When ordered In0.6Al0.4As0.2Sb0.8 (C2) is calculated with r2SCAN, the computed widest gap in the density of states around E_F is 0.740 eV and the computed ε(lowest unoccupied) − ε(highest occupied) is 0.740 eV.
When the (110) surface of TaMoO4 (I41md) (4.9 Å film) is calculated with PET-OMAD-S (machine-learned potential), the specific surface energy is 1.55 J m-2.